Formula  Space group  Theory  Volume [Å³/atom]
hexagonal Al1 Zn3  P6_3/mmc, No. 194  r²SCAN+rVV10  14.9
Laves phase Mg2Cu3Si  -  r2SCAN  14.0
tetragonal Al3 Ge1 Mn3  P4/nmm, No. 129  r2SCAN  14.5
tetragonal Bi1 Na1 S2  P4_12_12, No. 92  r²SCAN+rVV10  23.4